Compound, Case, Functional, Remark, Result
"fluorinated monoclinic HfO2(001), with 7.6 bridging F per nm²", "F atom (in C4F5; bonded to C, and to Hf of the surface) of reacted hexafluorobutadiene (split into C4F5 (on Hf and O) and F (on Hf)), coverage 0.95 per nm²", r2SCAN+rVV10, "one of several forms of this termination; the surface is metastable, as it has a lower form; other products may be lower", d_F-C 1.40 Å; bond length between adsorbate F and surface Hf 2.35 Å; Δz above the uppermost heavy atom of the adsorbate-free surface 1.0 Å
bare TiO₂ anatase (101) surface, "F atom (bonded to C, and to Ti of the surface) of intact adsorbed hexafluoroacetylacetone (enol), adsorbed at an areal density of 0.86/nm²", r2SCAN+rVV10, "at best metastable, as a reacted form is lower", d_F-C 1.39 Å; bond length between adsorbate F and surface Ti 2.49 Å; Δz above the uppermost heavy atom of the adsorbate-free surface 1.4 Å